intermetallic Ti₅Mn₄Co (P4/mmm); r²SCAN; total magnetic moment per atom: 0.23 Bohr magnetons per atom
CuCo11O16 (P2/m); r2SCAN+U; total magnetic moment per atom: 0.00 Bohr magnetons per atom
GdPd5As (P4/mmm); r²SCAN; total magnetic moment per atom: 0.00 Bohr magnetons per atom
La₂Rh₃PdP₄ (lanthanum rhodium palladium phosphide) (P4̄m2); r²SCAN; total magnetic moment per atom: 0.02 Bohr magnetons per atom
K4NaPa3S8 (R-3m); r2SCAN+rVV10; total magnetic moment per atom: 0.25 Bohr magnetons per atom
NiVSe₄ (nickel vanadium selenide) (P2/m); r2SCAN+rVV10; total magnetic moment per atom: 0.23 Bohr magnetons per atom
intermetallic Y₆Co₂Cu (Immm); r²SCAN; total magnetic moment per atom: 0.00 Bohr magnetons per atom
RbLiPaS₃ (rubidium lithium protactinium sulfide) (P2₁/m); r2SCAN+rVV10; total magnetic moment per atom: 0.00 Bohr magnetons per atom